DFT results

At the DD-PBE0 level, the N_O defect in amorphous InGaZnO$_4$ (O site, original bond lengths 1.86 Å (Ga), 1.97 Å (Zn), 2.21 Å (In)) (remark: a learned potential made the glass; not checked against measurements, and a related check on crystals missed; one site in one model) shows a reaction energy of filling the O vacancy (negative if favourable) (from ½N2, charge 0 when empty and -1 when filled, Fermi level at the conduction band minimum) of -0.49 eV and a reaction energy of filling the O vacancy (negative if favourable) (from ½N2, charge +2 when empty and -1 when filled, Fermi level at the conduction band minimum) of -1.44 eV.